Simulation summary

Calculations on a two-dimensional structure of beta-gallium monosulfide (2-layer stack) with revPBE+D3(BJ) (remark: doubtful) yield a hole eff. mass (directional harmonic avg.) of 4.807 m_0.

Calculations on ordered NiSi0.5Ge0.5 (0 1 0) (space group No. 26) (slab thickness = 17.2 Å) with PBE yield a surface energy σ of 1.87 J m-2.